First-principles data

rock salt potassium fluoride, at p = 10 GPa by GW (G0W0 from PBE) -> calculated minimum direct energy gap 10.94 eV [measured: KF (rocksalt, Fm-3m) at ambient pressure: band gap = 10.7 eV]
Ti₂MoCN₂ in P3m1 by DFT (PBEsol) -> in-plane ρ_0 × λ (⊥ c) 7.543 10⁻¹⁶ Ω m², out-of-plane (c-axis) ρλ product 9.225 10⁻¹⁶ Ω m², ν_H 0.250, isotropic aggregate V_P 9.133 km/s, aggregate shear-wave velocity V_S 5.274 km/s, Debye temperature (elastic) 819.3 K